Simulation summary

Lu6O3N2 (space group C2/m)
functional: r2SCAN
mean distance between the lutetium site and the 5 closest atoms: 2.345 Å